DFT results

| Crystal | System | Method | Remark | Log10 of the equilibrium fractional coverage by the intact molecule, ignoring reactions (250 °C) |
|---|---|---|---|---|
| a-SiO2 with a surface OH coverage of 4.1 per nm² | tetrakis(dimethylamido)hafnium adsorbed on a full inhibitor layer of HCOOH (bound by HCOOH + OH* → CHO2* + H2O; 4.1 per nm²), 1.45 nm² supercell, gas pressure 10 Pa | transition-state theory on HSE06-D3(BJ)//r2SCAN+rVV10 | not checked against measurements; one patch of a glass that a learned potential made; the slab has a lower form; with estimated vibrations | -11.4 |